amorphous In-Zn mixed oxide with a molar In-to-Zn ratio of 1:5, O atom (bonded to 4 Zn at 1.92 to 2.03 Å) (the higher in coupling of 2 such), pristine, quenched model 3 / LAK on r2SCAN geometries (remark: such values missed their lab check; a learned potential made the glass; the sign means little, as η is near 1) / electric quadrupole coupling constant C_Q of the O-17 nucleus -1.55 MHz
amorphous In-Ga-Zn oxide (In:Ga:Zn = 5:1:3), O atom (bonded to 1 In, 1 Ga and 2 Zn; 2.79 Å from the defect) at interstitial H (charge -1; as a hydroxyl; nearest metals Zn at 2.3 Å, In at 2.6 Å, Ga at 2.8 Å, In at 2.9 Å and Zn at 3.0 Å) / LAK on r2SCAN geometries (remark: such values missed their lab check; a learned potential made the glass; it may ionize in a larger cell; metals trap two of the electrons, and in HSE06 such forms are almost never as stable as charge +1) / electric quadrupole coupling constant C_Q of the O-17 nucleus -2.53 MHz
amorphous InGaZnO_x (In/Ga/Zn molar ratio 2/1/3), O atom (bonded to 1 In, 1 Ga and 2 Zn at 1.86 to 2.18 Å), pristine, quenched model 7 / r2SCAN with semicore states (remark: such values missed their lab check; a learned potential made the glass) / electric quadrupole coupling constant C_Q of the O-17 nucleus 2.72 MHz
amorphous In-Ga-Zn oxide (In:Ga:Zn = 1:3:6), O atom (bonded to 2 Ga and 2 Zn at 1.88 to 2.13 Å), defect-free, quenched sample 6 / LAK on r2SCAN geometries (remark: such values missed their lab check; a learned potential made the glass) / electric quadrupole coupling constant C_Q of the O-17 nucleus -3.76 MHz